Calculated properties

| Formula | System | Theory | Remark | Thermochemical threshold energy at 0 K [eV] |
|---|---|---|---|---|
| F-loss channel forming GeH2F⁻ in DEA to gaseous GeH2F2 | - | PBE0-D3(BJ)//ωB97X-D3(BJ) | not checked against measurements | 3.39 |
| the gas-phase dissociative ionization e⁻ + NiH(acac) → Ni(acac)⁺ + H + 2 e⁻ | acac: acetylacetonato | r²SCAN-D4//ωB97X-D3(BJ) | not checked against measurements | 9.63 |